monoclinic HfO2, Si on the Hf site neighboring Ta on the Hf site, charge 0, spin 1/2, about C1 symmetry, nucleus: O with 1 Si at 1.67 Å and 2 Hf at 2.11 to 2.17 Å, 1.67 Å from the atom with the most spin
functional: HSE06
atomic p spin population ρ_p (PAW sphere): 0.041 electrons